First-principles data

- Ir<sub>3</sub>Sm<sub>5</sub> (P4/ncc, No. 130), (100)-oriented surface: r2SCAN meta-GGA surface energy 1.19 J/m²
- SnZnNa<sub>2</sub>O<sub>4</sub> (P2/m, No. 10): HSE06 hybrid DFT theoretical least direct gap 3.46 eV, theoretical band gap with spin-orbit coupling 3.44 eV